First-principles data

palmierite-type barium orthovanadate, Ge on the vanadium site, substitution level 1/8; MS-PBEl; total spin moment m_s of the cell: 1.001 μ_B; maximum site-projected spin moment: 0.325 μ_B
ordered AgInS1.5Te0.5 (No. 5), As on the Te site, As doping level: 20%; PBEsol+SOC (remark: doubtful: the moment doesn't fit the electron count, so bands are partly filled on this k-mesh); total spin moment m_s of the cell: 0.753 μ_B; maximum site-projected spin moment: 0.175 μ_B; largest magnitude of the atomic orbital moment μ_L: 0.008 μ_B
post-perovskite magnesium metagermanate (No. 63), Mn on the Ge site, substitution level 1/6; optPBE-vdW; total spin moment m_s of the cell: 3 μ_B; maximum site-projected spin moment: 2.703 μ_B
eulytine (bismuth orthosilicate), Zr on the Bi site, substitution level 1/8; PBEsol; total spin moment m_s of the cell: 1 μ_B; maximum site-projected spin moment: 0.170 μ_B